DFT results

We ran r2SCAN on W on La's site in cubic La2O3 (space group Ia-3) (on the 24d site with 6 O neighbours at a mean 2.45 Å) (remark: this charge state isn't settled; may be far off, from a poor partition) and found that its Bader charge of the W atom (defect charge -2) is 1.35 e.